At the r²SCAN level, beta-magnesium molybdate(010) surface (No. 12) shows an E_surf of 0.45 J m-2. In the lab, NaAlO2 (β, Pna21) shows a density of 2.693 g/cm³. According to r2SCAN+rVV10, NaAlO2 (sodium aluminate) (No. 122) has a D_calc of 2.84 g cm⁻³, an E_hull (compound itself excluded from the hull) of 11 meV/atom and a cohesive energy of 5.47 eV per atom. According to r2SCAN+rVV10, VOSe (P21/c) (remark: the magnetic order is undecided) has a largest local moment of 1.00 μB, a magnetisation μ_0M of 0.24 T and an energetic preference for ferromagnetism over the lowest-lying alternative ordering of -1 meV per magnetic atom. At the r2SCAN+rVV10 level, NiCuAuSe (No. 25) shows a D_calc of 10.92 g cm⁻³, an E_hull (compound itself excluded from the hull) of 113 meV/atom, a cohesive energy of 3.98 eV per atom and a DOS at E_F of 0.35 per eV per atom.